Relaxed structures from a DFT study of the O vacancy at the threading screw (c-type) dislocation in ZnO (P63mc)

They can include metastable forms and reference structures, such as a clean host or a free molecule. Learned potentials proposed many of the starting structures, and made any amorphous part.

The defect in the dipole's cell (O335Zn336, charge -2), relaxed in r2SCAN:
671
Lattice="17.7143 -19.567 2.6031 20.9673 19.567 -2.603 0 0 10.4225" pbc="T T T"
O 27.644 12.125 -1.484
O 18.032 12.119 -1.37
O 24.441 12.13 -1.284
O 16.405 14.908 -1.322
O 21.226 12.129 -1.244
Zn 14.753 10.236 -1.056
O 19.595 14.964 -1.115
O 22.826 14.953 -1.079
Zn 16.396 7.478 -0.853
Zn 27.697 10.245 -0.908
Zn 26.091 7.433 -0.776
Zn 18.001 10.241 -0.779
Zn 16.36 13 -0.83
O 21.191 17.764 -0.802
Zn 19.613 7.438 -0.666
Zn 21.229 10.244 -0.663
Zn 24.467 10.245 -0.708
Zn 26.087 13.045 -0.695
Zn 17.994 4.651 -0.585
Zn 22.857 7.44 -0.64
Zn 22.843 13.045 -0.577
Zn 19.602 13.053 -0.618
Zn 24.496 4.636 -0.545
Zn 21.238 4.652 -0.486
Zn 17.944 15.84 -0.483
Zn 21.209 15.836 -0.372
Zn 19.627 1.878 -0.247
Zn 22.871 1.872 -0.243
O 35.614 1.859 -0.232
O 5.119 4.654 -0.107
O 32.329 1.912 0.038
Zn 1.862 0.902 0.114
Zn 5.106 0.892 0.103
O 8.299 4.775 0.085
Zn 14.595 -0.887 0.173
Zn 27.579 -0.869 0.198
Zn 8.307 0.848 0.189
Zn 37.285 0.895 0.173
O 9.764 2.127 0.166
O 34.033 4.665 0.24
Zn 33.947 0.89 0.31
O 9.992 7.462 0.416
Zn 16.347 -3.661 0.51
Zn 26.063 -3.667 0.503
Zn 6.723 3.666 0.502
O 11.645 4.648 0.599
O 11.599 10.268 0.565
O 30.951 -4.678 0.71
Zn 11.537 1.533 0.743
O 30.807 4.669 0.702
Zn 30.596 -1.32 0.779
O 13.214 7.469 0.786
Zn 27.601 -6.588 0.934
Zn 13.127 -3.583 0.851
Zn 9.827 3.919 0.923
Zn 8.28 6.578 0.855
O 29.238 7.459 0.919
O 14.808 10.279 0.926
Zn 29.138 -3.932 0.972
Zn 32.476 3.609 0.953
O 8.272 -4.612 1.09
O 13.446 1.994 1.07
O 14.836 4.697 1.133
O 16.427 7.472 1.126
O 27.628 10.249 1.071
O 16.402 13.095 1.148
Zn 11.564 -6.492 1.241
O 9.949 -1.713 1.198
O 27.62 4.637 1.164
Zn 11.538 6.523 1.216
O 26.026 7.445 1.2
O 18.021 10.276 1.199
Zn 30.854 -6.543 1.337
O 32.511 -1.904 1.347
O 29.248 1.786 1.274
O 19.615 7.437 1.313
O 22.827 7.442 1.34
O 21.221 10.267 1.315
O 24.427 10.272 1.271
O 26.032 13.092 1.286
Zn 9.949 -9.317 1.385
O 5.089 -4.614 1.414
O 17.997 4.611 1.395
O 24.439 4.619 1.437
Zn 30.919 6.512 1.351
Zn 13.135 9.337 1.388
O 19.614 13.099 1.36
O 22.821 13.086 1.401
Zn 9.967 -3.687 1.505
O 21.218 4.617 1.495
Zn 29.303 9.322 1.543
O 17.986 15.914 1.496
Zn 8.346 -6.507 1.616
O 6.699 -1.808 1.583
O 26.032 1.818 1.596
Zn 29.32 3.722 1.589
Zn 13.147 3.824 1.648
Zn 14.726 12.136 1.569
O 21.206 15.892 1.606
O 16.358 1.769 1.652
O 19.593 1.805 1.735
O 22.83 1.808 1.739
Zn 27.693 6.522 1.713
Zn 14.753 6.584 1.654
Zn 16.363 9.346 1.714
Zn 32.41 -3.795 1.75
O 3.477 -1.808 1.756
O 35.629 -1.774 1.788
Zn 26.063 9.313 1.809
Zn 27.664 12.087 1.756
Zn 17.973 6.516 1.903
Zn 19.597 9.316 1.901
Zn 22.835 9.32 1.936
Zn 17.976 12.128 1.859
Zn 24.45 12.122 1.947
Zn 16.328 14.917 1.867
Zn 6.753 -3.738 2.008
Zn 16.337 3.72 1.987
Zn 26.096 3.739 2.043
Zn 21.217 6.52 2.009
Zn 24.458 6.519 1.952
Zn 21.21 12.12 1.986
O 17.928 -0.996 2.071
O 21.198 -0.983 2.057
O 24.451 -0.988 2.081
O 1.855 0.981 2.097
O 5.122 0.986 2.091
Zn 19.574 14.92 2.116
Zn 3.497 -3.733 2.187
O 14.565 -1.052 2.207
O 27.645 -1.008 2.182
Zn 11.069 -0.641 2.247
Zn 30.338 0.459 2.24
O 8.35 1.018 2.19
O 37.262 0.988 2.156
Zn 19.587 3.73 2.17
Zn 22.841 3.729 2.181
Zn 22.825 14.91 2.15
Zn 8.261 -0.923 2.27
Zn 27.619 0.944 2.257
Zn 14.635 0.956 2.274
O 33.919 1.018 2.335
O 19.575 -14.917 2.447
O 19.582 -3.757 2.351
O 22.838 -3.758 2.365
Zn 5.113 -0.956 2.448
Zn 33.9 -0.973 2.42
Zn 17.963 0.944 2.442
Zn 24.457 0.951 2.446
Zn 21.191 17.693 2.416
O 16.309 -14.921 2.546
O 21.209 -6.532 2.543
O 16.327 -3.757 2.489
O 26.095 -3.758 2.498
Zn 1.864 -0.949 2.508
Zn 37.276 -0.949 2.524
Zn 21.211 0.946 2.471
O 6.746 3.759 2.492
O 17.958 -12.135 2.635
O 21.206 -12.121 2.601
O 19.587 -9.329 2.635
O 17.969 -6.532 2.601
O 24.463 -6.535 2.637
O 24.425 -12.075 2.72
O 22.822 -9.308 2.665
O 11.546 1.125 2.692
O 14.718 -12.113 2.824
O 16.353 -9.339 2.754
O 14.729 -6.572 2.81
O 13.08 -3.799 2.839
Zn 16.293 -1.808 2.839
Zn 19.567 -1.833 2.783
Zn 22.819 -1.832 2.795
Zn 3.49 1.828 2.815
O 8.349 6.571 2.831
O 26.08 -9.32 2.856
O 27.698 -6.522 2.911
O 29.33 -3.751 2.916
Zn 26.043 -1.825 2.916
Zn 6.714 1.826 2.914
Zn 35.638 1.8 2.946
O 32.42 3.767 2.946
O 9.949 3.852 2.875
Zn 17.962 -15.884 3.028
Zn 21.201 -15.887 3
O 13.105 -9.315 3.019
Zn 21.205 -4.626 3.046
O 9.994 9.324 3.014
O 11.475 -12.105 3.132
Zn 17.977 -4.623 3.109
Zn 24.441 -4.625 3.119
Zn 29.339 -1.773 3.075
Zn 5.097 4.634 3.113
Zn 14.725 -15.905 3.201
Zn 19.592 -13.086 3.187
Zn 22.811 -13.082 3.231
Zn 19.599 -7.445 3.219
Zn 22.815 -7.427 3.244
O 11.491 -6.506 3.222
Zn 9.819 1.918 3.216
O 11.601 6.498 3.198
Zn 16.364 -13.09 3.295
Zn 17.993 -10.277 3.3
Zn 21.205 -10.263 3.261
Zn 16.395 -7.459 3.345
O 30.929 -6.473 3.322
Zn 14.777 -4.671 3.31
O 30.85 6.515 3.333
Zn 24.408 -10.225 3.381
O 9.883 -9.306 3.363
Zn 26.028 -7.437 3.43
Zn 27.623 -4.612 3.416
Zn 13.193 -1.934 3.398
Zn 32.488 1.878 3.448
Zn 8.253 4.683 3.389
Zn 34.117 4.651 3.407
O 13.207 9.296 3.367
Zn 13.146 -13.067 3.547
Zn 14.771 -10.256 3.489
O 9.763 -3.837 3.475
O 29.246 9.315 3.523
O 14.816 12.115 3.545
Zn 27.643 -10.237 3.64
Zn 13.169 -7.445 3.644
O 8.247 -6.545 3.597
O 13.146 3.588 3.617
O 29.152 3.821 3.569
O 14.791 6.461 3.628
Zn 9.926 7.451 3.634
O 32.501 -3.589 3.75
O 27.615 6.54 3.695
O 16.41 9.289 3.691
O 27.629 12.109 3.734
Zn 11.555 -10.254 3.798
Zn 29.245 -7.423 3.75
Zn 11.544 -4.617 3.812
O 26.024 9.319 3.788
Zn 11.54 10.267 3.798
O 18.026 12.111 3.835
O 16.43 14.938 3.843
Zn 30.798 -4.615 3.941
Zn 11.478 4.639 3.852
Zn 30.91 4.634 3.913
O 18.004 6.465 3.882
O 24.428 6.476 3.934
O 19.623 9.289 3.879
O 22.83 9.302 3.916
O 24.437 12.14 3.926
Zn 9.95 -7.448 4.012
O 6.671 -3.648 3.998
O 11.343 -1.378 3.961
O 30.704 1.157 3.951
O 16.378 3.645 3.966
O 26.038 3.648 4.034
O 21.221 6.479 3.987
Zn 13.123 7.44 4.033
O 21.227 12.122 3.966
O 19.599 3.674 4.148
Zn 29.307 7.448 4.137
O 19.614 14.942 4.098
O 22.837 14.952 4.131
O 3.455 -3.674 4.166
O 22.82 3.672 4.161
Zn 14.746 10.244 4.158
Zn 9.553 -2.136 4.34
O 8.169 -0.789 4.253
O 14.623 0.838 4.273
O 27.539 0.79 4.251
Zn 12.783 1.724 4.333
Zn 28.97 2.08 4.339
Zn 14.692 4.608 4.324
Zn 27.687 10.231 4.313
Zn 8.271 -4.758 4.373
O 5.048 -0.877 4.427
O 33.972 -0.85 4.445
O 17.946 0.887 4.419
O 21.196 0.889 4.45
O 24.414 0.874 4.427
Zn 27.64 4.736 4.441
Zn 16.351 7.43 4.354
Zn 26.051 7.47 4.443
Zn 17.98 10.23 4.425
Zn 16.366 13.029 4.358
O 21.228 17.755 4.399
O 1.838 -0.89 4.487
O 37.281 -0.882 4.505
Zn 19.589 7.432 4.542
Zn 21.216 10.238 4.548
Zn 24.449 10.26 4.506
Zn 26.082 13.055 4.518
Zn 5.098 -4.651 4.639
Zn 17.944 4.635 4.628
Zn 22.834 7.444 4.573
Zn 19.599 13.033 4.593
Zn 22.838 13.046 4.635
Zn 24.453 4.645 4.664
Zn 21.207 4.65 4.724
Zn 17.971 15.814 4.731
Zn 32.406 -1.966 4.788
O 16.358 -1.878 4.827
O 19.606 -1.878 4.764
O 22.872 -1.88 4.777
O 3.512 1.875 4.796
Zn 16.249 1.852 4.784
Zn 21.221 15.83 4.835
Zn 6.671 -1.869 4.903
O 26.179 -1.872 4.9
Zn 35.63 -1.859 4.92
O 6.808 1.865 4.899
Zn 26.039 1.859 4.913
O 35.678 1.876 4.937
O 17.952 -15.814 5.008
O 21.208 -15.815 4.981
O 21.233 -4.65 5.026
Zn 3.462 -1.878 4.991
O 29.586 -1.845 5.038
Zn 19.562 1.871 4.956
Zn 22.814 1.871 4.974
O 17.974 -4.65 5.089
O 24.509 -4.647 5.104
O 10.139 1.882 5.149
O 5.148 4.644 5.096
O 14.699 -15.825 5.182
O 19.595 -13.037 5.166
O 22.836 -13.025 5.211
O 21.222 -10.235 5.24
O 19.603 -7.444 5.199
O 22.855 -7.429 5.223
O 16.343 -13.04 5.274
O 17.986 -10.259 5.279
O 16.384 -7.485 5.323
O 14.793 -4.77 5.29
Zn 17.987 -0.892 5.292
Zn 21.234 -0.904 5.284
Zn 24.503 -0.902 5.304
Zn 27.881 -0.907 5.329
Zn 1.885 0.903 5.325
Zn 5.145 0.894 5.318
Zn 17.947 -17.737 5.445
O 24.461 -10.216 5.358
O 26.11 -7.434 5.406
O 27.793 -4.626 5.387
O 13.326 -2.122 5.372
Zn 14.785 -0.846 5.39
Zn 8.486 0.886 5.394
Zn 37.323 0.898 5.38
O 32.609 2.092 5.445
O 8.406 4.652 5.359
O 34.12 4.76 5.389
O 13.107 -13.012 5.523
O 14.732 -10.235 5.469
Zn 34.113 0.865 5.534
O 13.102 -7.453 5.628
Zn 19.61 -3.679 5.584
Zn 22.854 -3.685 5.591
O 10.005 7.446 5.614
Zn 19.588 -14.941 5.678
O 29.348 -7.448 5.728
Zn 16.371 -3.663 5.701
Zn 26.098 -3.665 5.742
Zn 6.742 3.662 5.732
Zn 16.355 -14.948 5.78
Zn 21.203 -12.116 5.833
O 11.496 -10.251 5.779
Zn 17.999 -6.48 5.827
Zn 21.218 -6.478 5.776
O 11.445 -4.64 5.809
O 11.635 4.644 5.825
O 11.6 10.246 5.777
Zn 17.99 -12.138 5.867
Zn 19.603 -9.3 5.866
Zn 22.814 -9.281 5.902
Zn 24.451 -6.471 5.873
O 31.009 -4.63 5.917
O 30.791 4.655 5.908
Zn 14.777 -12.118 6.045
Zn 24.401 -12.089 5.965
Zn 16.402 -9.333 5.989
O 9.877 -7.456 5.995
Zn 11.552 -1.529 5.953
Zn 30.88 1.467 6.018
Zn 8.332 6.493 6.048
O 13.204 7.443 6.01
Zn 26.045 -9.29 6.083
Zn 14.815 -6.572 6.062
Zn 27.679 -6.461 6.116
Zn 13.265 -3.915 6.128
Zn 29.336 -3.527 6.058
Zn 9.959 3.586 6.066
O 29.231 7.478 6.119
O 14.809 10.254 6.136
Zn 13.167 -9.32 6.249
Zn 32.594 3.892 6.215
O 8.254 -4.689 6.349
O 9.643 -1.988 6.284
O 29.011 1.967 6.302
O 14.816 4.614 6.297
O 16.413 7.439 6.33
O 27.644 10.289 6.291
O 16.449 13.016 6.336
Zn 11.562 -12.124 6.374
Zn 11.554 -6.516 6.425
O 13.139 1.717 6.402
O 27.613 4.688 6.417
O 26.022 7.472 6.421
O 18.031 10.236 6.403
Zn 11.524 6.494 6.452
Zn 30.904 6.525 6.545
O 19.622 7.426 6.521
O 21.23 10.261 6.527
O 24.432 10.283 6.484
O 26.051 13.108 6.497
Zn 9.954 -9.326 6.594
Zn 30.851 -6.483 6.566
O 5.091 -4.604 6.62
O 17.999 4.614 6.611
O 24.449 4.609 6.645
O 22.834 7.439 6.552
Zn 13.138 9.315 6.597
O 19.629 13.082 6.574
O 22.835 13.089 6.614
O 32.542 -1.775 6.718
Zn 13.121 3.691 6.712
O 21.228 4.612 6.705
O 18.024 15.905 6.719
O 16.387 1.81 6.782
Zn 14.743 6.507 6.826
Zn 29.31 9.34 6.755
Zn 14.743 12.117 6.759
O 21.235 15.891 6.815
Zn 8.337 -6.578 6.866
Zn 9.944 -3.818 6.861
O 6.732 -1.765 6.877
O 35.739 -1.821 6.914
O 19.605 1.808 6.939
O 26.091 1.763 6.89
Zn 29.292 3.794 6.923
Zn 16.362 9.316 6.914
Zn 32.449 -3.786 6.969
O 3.495 -1.803 6.973
O 22.847 1.802 6.956
Zn 27.688 6.574 6.955
Zn 26.076 9.344 7.027
Zn 17.974 6.519 7.112
Zn 19.612 9.3 7.113
Zn 22.848 9.318 7.148
Zn 18.011 12.075 7.074
Zn 16.44 14.796 7.125
Zn 6.755 -3.716 7.208
Zn 16.337 3.738 7.209
Zn 26.101 3.712 7.247
Zn 21.225 6.514 7.22
Zn 24.465 6.513 7.164
Zn 21.231 12.113 7.199
Zn 24.472 12.135 7.159
O 17.968 -0.986 7.281
O 21.233 -0.984 7.267
O 24.505 -1.001 7.286
O 1.88 0.982 7.309
O 5.155 0.998 7.303
Zn 19.616 14.904 7.326
O 17.962 -17.688 7.428
Zn 3.504 -3.73 7.404
O 27.88 -1.077 7.373
O 14.741 -1.014 7.391
O 37.297 0.982 7.369
O 8.519 1.053 7.428
Zn 19.594 3.731 7.375
Zn 22.849 3.726 7.397
Zn 22.856 14.913 7.362
Zn 8.458 -0.955 7.495
Zn 12.016 0.651 7.453
Zn 14.825 0.927 7.473
Zn 27.804 0.929 7.5
O 34.066 0.991 7.528
O 19.604 -3.753 7.565
O 22.859 -3.763 7.571
Zn 17.974 0.955 7.638
Zn 21.247 17.687 7.639
O 19.596 -14.917 7.658
O 16.348 -3.756 7.691
O 26.117 -3.769 7.719
Zn 37.339 -0.955 7.738
Zn 1.885 -0.947 7.724
Zn 5.129 -0.942 7.673
Zn 34.227 -0.942 7.699
Zn 31.431 -0.591 7.652
Zn 21.22 0.946 7.681
Zn 24.473 0.938 7.664
O 6.76 3.757 7.711
O 16.338 -14.912 7.761
O 17.974 -12.13 7.847
O 21.223 -12.127 7.813
O 19.598 -9.33 7.846
O 17.981 -6.533 7.808
O 21.221 -6.536 7.754
O 24.464 -12.125 7.94
O 22.838 -9.325 7.879
O 24.468 -6.536 7.851
O 11.545 -1.116 7.9
O 14.749 -12.078 8.024
O 16.368 -9.328 7.966
O 14.749 -6.561 8.039
O 29.364 -3.822 8.046
Zn 19.602 -1.828 7.997
Zn 22.859 -1.836 7.998
Zn 26.137 -1.815 8.044
O 30.876 1.149 8.005
Zn 3.518 1.833 8.022
O 8.359 6.57 8.024
O 26.081 -9.342 8.059
O 27.703 -6.576 8.089
O 13.143 -3.845 8.081
Zn 16.377 -1.823 8.112
Zn 6.793 1.808 8.064
O 10.008 3.801 8.055
Zn 17.983 -15.882 8.24
Zn 21.221 -15.887 8.209
O 13.108 -9.307 8.229
Zn 35.719 1.832 8.209
O 32.487 3.862 8.168
O 9.981 9.308 8.225
Zn 18 -4.626 8.31
Zn 21.226 -4.629 8.257
Zn 24.458 -4.623 8.345
Zn 5.111 4.622 8.336
Zn 14.748 -15.894 8.394
Zn 19.605 -13.086 8.399
Zn 22.825 -13.093 8.445
O 11.482 -12.099 8.357
Zn 19.61 -7.446 8.43
O 11.491 -6.488 8.409
Zn 13.271 -1.912 8.419
O 11.599 6.506 8.433
Zn 16.376 -13.08 8.502
Zn 18.003 -10.275 8.515
Zn 21.214 -10.268 8.472
Zn 22.826 -7.439 8.454
O 30.925 -6.505 8.546
Zn 32.605 1.945 8.542
Zn 8.311 4.67 8.528
O 30.843 6.504 8.525
Zn 24.423 -10.263 8.584
O 9.886 -9.282 8.575
Zn 16.416 -7.457 8.571
Zn 26.032 -7.457 8.626
Zn 14.84 -4.673 8.595
Zn 27.663 -4.669 8.565
Zn 29.194 -1.961 8.597
Zn 9.891 1.936 8.614
O 13.209 9.303 8.577
Zn 14.783 -10.231 8.704
O 13.325 3.841 8.683
Zn 34.184 4.684 8.693
O 29.248 9.304 8.734
O 14.826 12.101 8.742
Zn 13.189 -13.001 8.77
Zn 27.642 -10.259 8.846
Zn 13.168 -7.434 8.845
O 8.299 -6.452 8.841
O 9.945 -3.579 8.83
O 14.844 6.547 8.807
O 32.635 -3.837 8.911
O 29.288 3.587 8.896
O 27.658 6.465 8.929
Zn 9.92 7.439 8.855
O 16.431 9.32 8.894
Zn 11.554 -10.239 9.013
Zn 29.243 -7.445 8.966
Zn 11.544 4.617 9.024
O 26.043 9.297 9.003
Zn 11.531 10.236 9.007
Zn 11.614 -4.63 9.062
Zn 30.833 -4.624 9.144
O 18.025 6.478 9.094
O 24.448 6.468 9.142
O 19.635 9.294 9.093
O 22.839 9.3 9.127
Zn 9.969 -7.428 9.245
O 6.71 -3.64 9.187
O 11.743 1.384 9.17
O 16.417 3.65 9.199
O 26.068 3.644 9.225
Zn 30.953 4.639 9.151
O 21.239 6.481 9.198
Zn 13.139 7.444 9.225
O 31.014 -1.4 9.285
O 3.488 -3.673 9.383
O 19.632 3.676 9.355
O 22.85 3.675 9.375
Zn 29.319 7.441 9.365
Zn 8.4 -4.6 9.54
O 8.469 -0.835 9.494
O 14.915 0.792 9.456
O 27.79 0.807 9.502
Zn 13.534 2.139 9.548
Zn 6.74 -7.423 9.565
Zn 10.316 -1.718 9.552
O 18.036 0.877 9.618
O 24.484 0.882 9.641
Zn 27.744 4.611 9.614
Zn 14.819 4.758 9.58
O 1.887 -0.893 9.703
O 5.141 -0.886 9.651
O 37.344 -0.888 9.718
O 34.188 -0.844 9.665
O 21.245 0.891 9.66
Zn 29.588 1.742 9.665
Zn 32.762 -2.139 9.827
Zn 5.148 -4.632 9.853
O 19.563 -1.877 9.978
O 22.812 -1.886 9.978
O 26.021 -1.896 10.026
Zn 6.843 -1.848 10.009
Zn 26.173 1.844 10.026
O 3.484 1.877 10.004
O 16.272 -1.864 10.096
O 6.731 1.881 10.053
Zn 16.417 1.869 10.101
O 17.965 -15.812 10.221
O 21.218 -15.811 10.19
O 21.203 -4.653 10.237
Zn 3.53 -1.872 10.196
Zn 35.748 -1.892 10.237
O 24.46 -4.66 10.324
O 17.939 -4.644 10.293
O 14.715 -15.811 10.384
O 19.59 -13.032 10.378
O 22.829 -13.039 10.423
O 19.58 -7.44 10.41
O 22.828 -7.439 10.433
O 12.939 -1.881 10.351
O 16.345 -13.028 10.484
O 17.968 -10.241 10.493
O 21.207 -10.238 10.451
O 16.34 -7.439 10.547
O 27.626 -4.81 10.543
O 28.951 -2.226 10.518
Zn 17.937 -0.893 10.509
Zn 21.191 -0.901 10.496
Zn 24.417 -0.894 10.517
O 24.435 -10.244 10.56
O 26.046 -7.503 10.605
O 14.68 -4.649 10.565
Zn 17.978 -17.734 10.66
O 13.125 -12.998 10.746
O 14.727 -10.22 10.682
O 13.084 -7.443 10.825
Zn 19.583 -3.68 10.793
Zn 22.822 -3.684 10.805
Zn 19.599 -14.936 10.889
Zn 16.374 -14.933 10.986
Zn 21.204 -12.119 11.044
O 11.492 -10.246 10.99
O 29.318 -7.476 10.951
Zn 17.982 -6.471 11.046
Zn 21.201 -6.48 10.986
O 11.451 -4.642 11.036
Zn 17.99 -12.123 11.078
Zn 19.595 -9.296 11.078
Zn 22.805 -9.29 11.108
Zn 24.428 -6.484 11.076
Zn 24.403 -12.116 11.164
Zn 16.387 -9.296 11.201
O 9.884 -7.443 11.221
Zn 14.792 -12.095 11.27
Zn 26.016 -9.342 11.298
Zn 14.757 -6.489 11.258
Zn 13.16 -9.303 11.461
Zn 11.555 -12.123 11.574
O 17.935 -17.693 12.642
